Calculations on a surface O atom (bonded to 3 Mo, and to Ti of the adsorbate; 0.1 Å above the adsorbate-free surface's top heavy atom; one of 2 alike) beside intact adsorbed TiCl4 on Mo(110), with half a layer of O in threefold hollows (2×1) (coverage 0.89 per nm²) with r²SCAN+rVV10 (remark: partly dissociated, with a bond stretched by over 18%; at best metastable, as a reacted form is lower) yield a length of the shortest oxygen–molybdenum bond of 2.05 Å, a maximum bond distance r_max(O–Mo) of 2.19 Å and an interatomic distance of the O-Ti bond (substrate to adsorbate) of 2.08 Å.